Computed values

When Al6P2As3Sb in Pmm2 is calculated with r²SCAN, the density is 3.426 g/cm³, the mean distance to the nearest neighbour is 2.429 Å, the lattice constant a is 4.025 Å, the lattice constant b is 12.10 Å, the lattice constant c is 5.674 Å and the mean distance from the Al site to its 4 nearest neighbours is 2.467 Å.

When MgRbP3O6 in R3 is calculated with r²SCAN, the density is 2.778 g/cm³, the mean distance to the nearest neighbour is 1.729 Å, the lattice constant a is 9.146 Å, the lattice constant c is 7.393 Å and the mean distance from the P site to its 2 nearest neighbours is 1.588 Å.